First-principles data

PBEsol predicts that the (110) surface of TmNiSb [F-43m] (4.4 Å film) has a total magnetic moment per atom of 0.51 μB per atom. r²SCAN-L gives tetragonal VWO4 [I4_1md] a DOS within ~0.4 eV of E_F of 0.379 states/eV per atom. r²SCAN gives the (10-10) hexagonal Mn3Ni surface [P6_3/mmc] (film thickness 4.3 Å) a DOS within ~0.2 eV of E_F of 1.057 states/eV per atom. r²SCAN gives a neutral V_Sn center in tetragonal Ba5Sn2Bi [I4/mcm] (supercell of 32 atoms) a DOS within ~0.4 eV of E_F of 0.565 states/eV per atom. HSE06 gives a (100)-oriented film of SrZnAsF (about 8 Å thick, with antimony in place of the outermost arsenic) a computed energy gap of 1.12 eV. MACE-MPA-0+D3(BJ) (machine-learned potential) gives the (001) orthorhombic In2HfO5 surface [Cmcm] (film thickness 10.7 Å) a surface energy per unit area of 1.25 J m⁻². rVV10 gives trigonal TaNbAgS4 [P3m1] a DOS within ~0.2 eV of E_F of 0.461 states/eV per atom. HSEsol gives cubic CuAuSn [F-43m] a DOS within ~0.2 eV of E_F of 0.286 states/eV per atom and an average electron speed at the Fermi level of 14.44 10⁵ m/s. r²SCAN gives the (010) orthorhombic Cd5S3SeTe surface [Imm2] (film thickness 6.4 Å) a VBM depth below vacuum of 5.45 eV. r²SCAN-L predicts that monoclinic Ba4AuAg2 [C2/m] (remark: doubtful: it includes the strain energy of another functional's geometry) has a formation energy from the elements of -0.39 eV/atom. r²SCAN gives the (101) tetragonal Ag2CdI4 surface [I-42m] (film thickness 5.7 Å) a surface energy per unit area of 0.10 J m⁻². HSE06 predicts that the (11-20) hexagonal CsY2TlSe4 surface [P-6m2] (film thickness 4.1 Å) has a computed smallest direct gap of 3.316 eV.